{"compound": "hydroxylated anatase TiO2(001), with 4.7 terminal OH per nm²", "system": "recoil ejection of Ti(OH) from the surface, kick along the outward normal to the group Ti(OH) as a whole, which has 4 Ti-O bonds to the surface and whose Ti lies 2.25 Å below the highest atom, 1.28 nm² cell at 0 K, one trajectory after a recoil of 16.73 eV, the departing fragment being the kicked atoms with any ligands that hung on them, less any that have broken away", "method": "r²SCAN molecular dynamics", "m_sph of the departing fragment at t = 7.63 fs [μ_B]": 0.00, "m_sph of the departing fragment at t = 15.18 fs [μ_B]": 0.00, "m_sph of the departing fragment at t = 24.36 fs [μ_B]": 0.00, "m_sph of the departing fragment at t = 34.78 fs [μ_B]": 0.00, "m_sph of the departing fragment at t = 48.9 fs [μ_B]": 0.00, "m_sph of the departing fragment at t = 67.44 fs [μ_B]": 0.00}
{"compound": "amorphous HfO2 with 6.7 OH per nm², then modified (OH replaced by Cl: 1.7 per nm²)", "system": "recoil ejection of HfCl from the surface, kick along the outward normal to the group HfCl as a whole with ligands that it shared with its neighbours, which has 6 Hf-O and 1 Cl-Hf bonds to the surface and whose Hf lies 3.57 Å below the highest atom, 1.19 nm² cell at 0 K, one trajectory after a recoil of 13.71 eV, the departing fragment being the kicked atoms with any ligands that hung on them, less any that have broken away", "method": "r²SCAN molecular dynamics", "remark": "may be off, as the trajectory didn't conserve energy well; a learned potential made the glass", "m_sph of the departing fragment at t = 14.8 fs [μ_B]": 0.00, "m_sph of the departing fragment at t = 32.8 fs [μ_B]": 0.00, "m_sph of the departing fragment at t = 53.8 fs [μ_B]": 0.00, "m_sph of the departing fragment at t = 80.8 fs [μ_B]": 0.00, "m_sph of the departing fragment at t = 112.3 fs [μ_B]": 0.00, "m_sph of the departing fragment at t = 148.3 fs [μ_B]": 0.00}
{"compound": "amorphous Si2N2O with NH2, OH and NH at 1.7, 3.4 and 3.4 per nm² respectively", "system": "recoil ejection of Si(OH) from the surface, kick along the outward normal to the group Si(OH) as a whole, which has 1 Si-O and 2 Si-N bonds to the surface and whose Si lies 2.26 Å below the highest atom, 1.18 nm² cell at 0 K, one trajectory after a recoil of 21.47 eV, the departing fragment being the kicked atoms with any ligands that hung on them, less any that have broken away", "method": "r²SCAN molecular dynamics", "remark": "a learned potential made the glass", "m_sph of the departing fragment at t = 5.66 fs [μ_B]": 0.00, "m_sph of the departing fragment at t = 11.49 fs [μ_B]": 0.00, "m_sph of the departing fragment at t = 18.41 fs [μ_B]": 0.00, "m_sph of the departing fragment at t = 27.08 fs [μ_B]": 0.41, "m_sph of the departing fragment at t = 37.86 fs [μ_B]": 0.44, "m_sph of the departing fragment at t = 51.86 fs [μ_B]": 0.44}
{"compound": "MoS2 monolayer with S partially exchanged for F (2.9 × 10¹⁴ cm⁻²)", "system": "recoil ejection of MoF from the surface, kick along the outward normal to the group MoF as a whole with ligands that it shared with its neighbours, which has 3 Mo-S, 2 Mo-F and 1 F-Mo bonds to the surface and whose Mo lies 1.51 Å below the highest atom, 1.40 nm² cell at 0 K, one trajectory after a recoil of 11.29 eV, the departing fragment being the kicked atoms with any ligands that hung on them, less any that have broken away", "method": "r²SCAN molecular dynamics", "m_sph of the departing fragment at t = 133.88 fs [μ_B]": 3.50, "m_sph of the departing fragment at t = 164.79 fs [μ_B]": 3.18, "m_sph of the departing fragment at t = 193.4 fs [μ_B]": 3.47, "m_sph of the departing fragment at t = 231.2 fs [μ_B]": 3.19, "m_sph of the departing fragment at t = 267.16 fs [μ_B]": 3.35}
{"compound": "aluminum (110) (clean starting surface, added bromine coverage 2.2 nm⁻²)", "system": "recoil ejection of Br from the surface, kick along the outward normal to the Br atom, which has 1 Br-Al bond to the surface and is outermost, 0.90 nm² cell at 0 K, one trajectory after a recoil of 3.346 eV, the departing fragment being the kicked atoms with any ligands that hung on them, less any that have broken away", "method": "r²SCAN molecular dynamics", "m_sph of the departing fragment at t = 290.59 fs [μ_B]": 0.00}
{"compound": "rearranged form of amorphous InGaZnO4 with OH", "system": "recoil ejection of In from the surface, kick along the outward normal to the In atom, which has 6 In-O bonds to the surface and lies 2.19 Å below the highest atom, 1.16 nm² cell at 0 K, one trajectory after a recoil of 10.3 eV, the departing fragment being the kicked atoms with any ligands that hung on them, less any that have broken away", "method": "r²SCAN molecular dynamics", "remark": "may be off, as the trajectory didn't conserve energy well; a learned potential made the glass", "m_sph of the departing fragment at t = 13.3 fs [μ_B]": 0.00, "m_sph of the departing fragment at t = 26.8 fs [μ_B]": 0.00, "m_sph of the departing fragment at t = 41.8 fs [μ_B]": 0.00, "m_sph of the departing fragment at t = 59.8 fs [μ_B]": 0.00, "m_sph of the departing fragment at t = 83.8 fs [μ_B]": 0.00, "m_sph of the departing fragment at t = 116.8 fs [μ_B]": 0.00}